| Formula | Symmetry | Theory | Calculated direct band gap [eV] |
|---|---|---|---|
| LaGeTe<sub>3</sub> | P-31m | revM06 | 2.982 |